Calculated properties

## near-interfacial V_Si center in an Al2O3-on-Si(001) stack, 3.0 Å into the Si from interface 2, the lower (001) face of Si against Al2O3, at a site bonded to 4 Si
HSE06 results
remark: one site in one model
total spin moment in charge state -1: 1 Bohr magnetons
shortest Si-Si distance across the vacancy in charge state -1: 2.74 angstrom
Hirshfeld spin moment of the Si atom carrying the most spin, charge state -1: 0.46 Bohr magnetons

## aqueous-phase scission of the Si-N linkage of the cluster Si(NHSiH3)2(OH)-NHSiH3 (model for Si3N4) by HO2⁻, keeping the anion's O-O bond unbroken, 3 further explicit waters, etchant at 1 mol/L, associative path
LC-ωPBE-D3(BJ)/SMD//B3LYP-D4 results
remark: this method missed its lab check
reactant-complex free energy at 25 °C, referenced to the free reactants: -7.0 kJ mol⁻¹
ΔG of TS1 for Si-O bond formation at 25 °C with respect to the separate reactants: 38.8 kJ mol⁻¹
Gibbs free energy of the first intermediate (adduct) relative to the separated reactants at 25 °C: 26.4 kJ mol⁻¹
Gibbs energy ΔG of transition state 2 (transfer of hydrogen) relative to the infinitely separated reactants at 25 °C: 48.4 kJ mol⁻¹
Gibbs free energy of the second intermediate (adduct) relative to the separated reactants at 25 °C: 39.6 kJ mol⁻¹
ΔG(INT3, adduct) vs. separated reactants at 25 °C: 36.8 kJ mol⁻¹

## isolated slab with 6 metal-atom layers built from bulk P42/nmc Hf0.5Zr0.5O2 in the (001) orientation, indexed on a 3.6 × 3.6 × 5.2 Å cell, Hf and Zr in alternate planes, with 1 × (O replaced by NH) on each face per 26 Å² cell
r2SCAN on r2SCAN+rVV10 geometries results
remark: not checked against measurements; it may have no barrier to the lower form; only metastable
γ_surf (mean of both faces, relative to the crystal and free NH3 and H2O at 0 K): 2.10 J m-2
excess energy over the bulk monoclinic (P21/c) polymorph and free NH3 and H2O molecules at 0 K: 672.9 meV per cation

## amorphous InGaZnO4 surface at a coverage of 6.9 OH per nm², O atom (in C5H14NOSn; bonded to H and Sn; donating an H bond to O) of the adsorbed product of the step O-Sn(iPr)(NMe2)2* + H2O → O-Sn(iPr)(NMe2)(OH)* + HNMe2 (earlier: Sn(iPr)(NMe2)3 binds at O-H and loses NMe2 as HNMe2), coverage 0.86 per nm²
r2SCAN ΔSCF on r2SCAN+rVV10 geometries results
remark: its lab check passed, but had no case like this; one small patch, and a learned potential made the glass; the surface is metastable, as it has a lower form; the product may have lower forms
EB(O 1s) (adsorbate-free surface E_vac = 0, calibrated to one experimental line): 535.56 eV
O 1s chemical shift referenced to the substrate's own O 1s line: 1.02 eV
O 1s BE shift from the substrate line (initial-state part only): -0.05 eV
final-state (screening) contribution to the O 1s binding energy shift from the substrate line: 1.07 eV

## SnO2 (P42/mnm, #136), rutile-type structure, in shear on (110) along [001], other stresses relaxed
r2SCAN results
length of the most stretched Sn–O bond at 17.5% shear strain: 2.120 angstrom
length of the most stretched Sn–O bond at 21% shear strain: 2.149 angstrom
length of the most stretched Sn–O bond at 24.5% shear strain: 2.190 angstrom
length of the most stretched Sn–O bond at 28% shear strain: 2.247 angstrom
length of the most stretched Sn–O bond at 31.5% shear strain: 2.322 angstrom

## a-InZnO (In:Zn = 2:1), O atom (bonded to 3 In and 1 Zn; 3.38 Å from the defect) at interstitial H (charge -1; as a hydroxyl; nearest metals Zn at 2.5 Å, Zn at 2.6 Å, Zn at 2.6 Å, In at 2.7 Å and In at 2.8 Å)
LAK on r2SCAN geometries results
remark: such values missed their lab check; a learned potential made the glass; it may ionize in a larger cell; metals trap two of the electrons, and in HSE06 such forms are almost never as stable as charge +1; the sign means little, as η is near 1
¹⁷O NMR quadrupolar coupling parameter C_Q: 1.77 MHz

## HfC (Fm-3m, #225), solute Pt atoms, rich limits set by the pure elements or spontaneous vacancies, ignoring other compounds
RPBE on r2SCAN geometries results
remark: not checked against measurements
Hf-rich equilibrium activation enthalpy of interstitial diffusion, with its most stable site as the zero of energy: 6.58 eV
C-rich equilibrium activation enthalpy of interstitial diffusion, with its most stable site as the zero of energy: 6.22 eV

## SiHI2 adsorbed on Ni/Si-terminated NiSi(111) precovered with 7.8 Ni per nm², 1.16 nm² cell
r2SCAN+rVV10//rev-vdW-DF2 results
remark: the same calculation in rev-vdW-DF2 missed its lab check on clean surfaces; an adsorbate has partly split; an adsorbed state may be short-lived
E_f [HI(g)/SiH4(g)/H2(g) reference]: -4.62 eV

## rhombohedral LaAlO3 (R-3c), Ca on La's site next to Hf on Al's site, charge 0
r2SCAN results
remark: such values missed their lab check
initial-state ΔBE(O 1s) vs. defect-free crystal (single atom at r = 4.2 Å from defect center): -0.04 eV

## Au(100) slab, initially bare, with F surface coverage of 8.9 atoms per square nanometre, 1.34 nm² cell
r2SCAN+rVV10 results
remark: a rebuilt layer, which a real surface needn't reach; from a provisional projection
bond-averaged F-Au ICOHP for added F atoms with Au coordination number 2: -1.59 eV
ICOBI-derived mean bond order of F–Au bonds formed by added F having 2 Au in the first coordination shell: 0.21

## polar Pca2_1 Hf0.5Zr0.5O2(001) slab between the (110) faces of two tungsten electrodes shorted together, 8 cation planes thick, ordered alloy, bcc W strained to fit the film, abrupt single-domain model, polarization counted from cubic fluorite, with Sc in place of all the outermost cations and 1/2 O removed for each outermost cation at its top interface, polarized toward the top interface
LDA on r2SCAN+rVV10 geometries results
remark: the same calculation in HSE06 missed its lab check; the film became distorted at an interface
Φn (P pointing away from the interface): 1.11 eV
electron Schottky barrier height with polarization pointing toward the interface: 0.59 eV
hole SBH at the interface on the tail side of the polarization vector: 2.86 eV
hole injection barrier at the electrode to which the polarization points: 3.39 eV

## amorphous In-Ga oxide (In:Ga = 1:2), O atom (bonded to 1 In and 2 Ga at 1.83 to 2.16 Å) (the lower in coupling of 2 such), defect-free, quenched sample 6
HSE06 on r2SCAN geometries results
remark: such values missed their lab check; a learned potential made the glass; the sign means little, as η is near 1
¹⁷O NMR quadrupolar coupling parameter C_Q: 3.80 MHz

## a-InGaO (In:Ga = 3:1), O atom (bonded to 3 In and 1 Ga; 3.09 Å from the defect) at interstitial H (charge +1; as a hydroxyl; nearest metals Ga at 2.4 Å, In at 2.6 Å, In at 2.7 Å, In at 2.9 Å and In at 3.1 Å)
r2SCAN results
remark: not checked against measurements; a learned potential made the glass; without the cell's charged background, about 0.2 eV higher per unit of positive charge; with the core hole its sign may differ
initial-state O 1s core-level binding energy shift relative to the O average in the defect-free film: 0.38 eV
initial-state oxygen 1s core-electron binding energy minus that of the same atom without the defect: 0.02 eV

## polar o-ZrO2 co-doped on the cation sublattice with Si (3.12%) and Ti (3.12%), stress-free, one quasi-random Zr30SiTiO64 cell
PBEsol results
remark: not checked against measurements; the polar phase is strongly distorted
polycrystalline bulk modulus in the Hill approximation: 195 GPa
shear modulus (Voigt–Reuss–Hill average): 79 GPa

## bilayer of GaSe-type GaInS2 (S-In-Ga-S from the bottom) on HfSe2 in AbC AbbA stacking, sites lettered from the bottom, anions in capitals, strained to a common lattice
rev-vdW-DF2 results
remark: not checked against measurements
calculated band-gap energy: 0.49 eV

## substitutional La_Hf defect at the (010) 180° domain wall of Pca2_1 HfO2, with the tetragonal pattern kept and the polar layers in register, at +1% biaxial strain across the polar axis, charge -1, defect at (0, 0, 0) of the non-polar parent's cell, one defect per 53 Å² of wall, wall moving with oxygen staying in its cation tetrahedron
r2SCAN on r2SCAN+rVV10 geometries results
remark: not checked against measurements; uncorrected for its images' field, which can attract the wall
Eb (wall step through the defect, easier direction): 0.292 eV
domain-wall step barrier through the defect, harder direction: 0.398 eV
overall energy barrier for the domain wall to pass the defect, easier direction: 0.544 eV
overall activation energy for the domain wall to cross the defect, harder direction: 0.545 eV

## V_O–H pair near the orthorhombic HfO2(100)/amorphous SiO2 heterointerface, 0.3 Å into the orthorhombic HfO2 from interface 1
r2SCAN results
remark: one site in one model; the passivant doesn't stay bonded at the defect; its depth differs with its charge; not checked against measurements
binding energy with respect to atomic H (positive = exothermic binding), q = +2 → +2: 0.86 eV
binding energy with respect to atomic H (positive = exothermic binding), q = 0 → 0: 1.67 eV
binding energy (positive if bound) relative to a free H atom (Fermi level at the VBM of orthorhombic HfO2): 5.06 eV
binding energy (positive if bound) relative to a free H atom (Fermi level at mid-gap of orthorhombic HfO2): 2.61 eV

## deligation of acetylacetonate, Al(acac)Cl2* → AlCl2* + acac*, on Al-terminated NiAl(100), acac: acetylacetonate
r2SCAN+rVV10//rev-vdW-DF2 results
remark: the same calculation in rev-vdW-DF2 missed its lab check; an adsorbate has partly split; DFT didn't follow the whole path
activation energy from the adsorbed reactant: 1.03 eV

## amorphous In-Ga-Zn oxide (In:Ga:Zn = 3:2:1), O atom (bonded to 2 In and 2 Ga; 2.94 Å from the defect) at interstitial H (charge -1; as a hydroxyl; nearest metals Ga at 2.4 Å, In at 2.7 Å, Ga at 2.8 Å, Ga at 3.0 Å and Ga at 3.0 Å)
HSE06 on r2SCAN geometries results
remark: such values missed their lab check; a learned potential made the glass; metals trap two of the electrons, and in HSE06 such forms are almost never as stable as charge +1
¹⁷O NMR quadrupolar coupling parameter C_Q: -3.71 MHz

## Ta4N5 (I4/m), Ge migration by the interstitial mechanism
PBEsol on r2SCAN geometries results
remark: not checked against measurements; a lower path may be missing
Em along [001]: 3.99 eV
upper bound on the 3D migration barrier: 5.07 eV
solution energy at the highest saddle point, relative to bulk Ge: 8.29 eV

## bare wurtzite ZnO(10-10), F atom (in F4W; bonded to W, and to Zn of the surface) of the adsorbed product of the step WF5* → WF4* + F* (earlier: WF6 dissociates at its bond to F), coverage 0.75 per nm²
PBEsol ΔSCF on r2SCAN+rVV10 geometries results
remark: its lab check passed, but had no case like this; the product may have lower forms; less sure, as electrons probably drifted into a level that the hole pulls down
EB(F 1s) (adsorbate-free surface E_vac = 0, calibrated to one experimental line): 690.12 eV

## a-InZnO (In:Zn = 1:2), Zn atom (bonded to 3 O; to 4 O without the defect; 1.70 Å from the defect) at an O vacancy (charge 0; the missing O was bonded to 4 Zn; nearest metals Zn at 1.4 Å, Zn at 1.6 Å, Zn at 1.7 Å, Zn at 2.3 Å and Zn at 3.1 Å)
r2SCAN results
remark: not checked against measurements; a learned potential made the glass; with the core hole its sign may differ
initial-state Zn 1s core-level binding energy shift relative to the Zn average in the defect-free film: 0.88 eV
initial-state zinc 1s core-electron binding energy minus that of the same atom without the defect: 0.80 eV

## substitutional Cl at the O site in a-InGaZnO with In:Ga:Zn = 10:1:1, at an O site originally bonded to Ga at 1.86 Å, Ga at 1.87 Å, Zn at 1.97 Å, Fermi level at the conduction band minimum, against ½Cl2 and ½O2
HISS results
remark: a learned potential made the glass; not checked against measurements; one site in one model
E_f (q = +1): 0.72 eV

## amorphous SiO2 surface with 1.4 free OH/nm², etch step (*O)3Si(OH) + HF(g) + H2O(g) → (*O)3SiF + H2O(g) + H2O(g) (HF replacing OH, with H2O as the proton's relay), at the Si that starts bonded to O at 1.62, O at 1.63, O at 1.65 and O at 1.66 Å, whose 1.62 Å bond breaks, 1.45 nm² cell
rev-vdW-DF2//r2SCAN+rVV10 results
remark: r2SCAN+rVV10 missed its lab check on barriers; one patch of a glass that a learned potential made; one site of one small amorphous model; the surface is metastable, as it has a lower form
activation energy Ea with respect to the adsorbed reactant state: 0.66 eV
relative TS energy (separated reactants = 0): -0.58 eV
reverse barrier from the adsorbed products: 0.47 eV
ΔE_overall (maximum of later-state minus earlier-state energy, incl. desorption): 0.87 eV